DFT results

Q: What does r2SCAN+rVV10 give for Pa2Br8Cl in C2/m?
A: The magnetisation is 0.031 T.

Q: What does r2SCAN give for Tm$_{3}$Co$_{11}$B$_{4}$ in P6/mmm, No. 191?
A: The spin polarisation at Fermi level percent without 4f moments is -34.

Task: estimate the r2SCAN + SOC result for MnCuAu$_{2}$ in P4/mmm, No. 123.
Answer: orbital moments (spins along c, Mn) 0.014 μB and orbital moments (spins along a, Mn) -0.006 μB

Q: What does r2SCAN + SOC give for Mn3NiAl4 in Pmmm?
A: The orbital moments (spins along a, Ni) is 0.018 μB.

Task: estimate the HSE06 result for a Cu-on-In antisite defect in chalcopyrite CuInTe$_{2}$ (remark: further charges may be stable).
Answer: transition level above valence band (-1/-2) 0.36 eV and transition level below conduction band (-1/-2) 0.66 eV

Task: estimate the r2SCAN + SOC result for Mn₄WNb in P3̄m1.
Answer: orbital moments (spins along [−0.40 −0.81 1], Nb) -0.004 μB, orbital moments (spins along [−0.40 −0.81 1], W) -0.026 μB, orbital moments (spins along [0.50 1 0.24], Nb) 0.004 μB and orbital moments (spins along [0.50 1 0.24], W) -0.012 μB

Q: What does r2SCAN give for Ir-193 Moessbauer spectrometry of Y$_{3}$MgRuIr$_{2}$Zn$_{2}$ in Amm2, No. 38?
A: The quadrupole splitting (Ir) is 2.70 mm/s, the field gradient Vzz (Ir) is 16.8 ×10²¹ V/m² and the field gradient's asymmetry (Ir) is 0.51.

Task: estimate the r2SCAN+U shifted to the HSE06 gap result for SrMn$_{3}$(BO$_{3}$)$_{4}$ in C2, No. 5.
Answer: direct absorption at 589 nm 15 per μm